| Compound | Space group | Case | Theory | Remark | Formation energy [eV atom⁻¹] |
|---|---|---|---|---|---|
| Al2B4N3P3 | P3m1 | - | LDA | doubtful: it includes the strain energy of another functional's geometry | -0.1 |
| In3GaSe3S | P3m1 | - | r2SCAN+D4 | doubtful: it includes the strain energy of another functional's geometry | -0.7 |
| stannite Cu2HgSnS4 | - | - | PBE | - | -0.3 |
| ordered SrZr0.5Ti0.5O3 | Amm2 | initial space group Amm2 | PBEsol | - | -3.5 |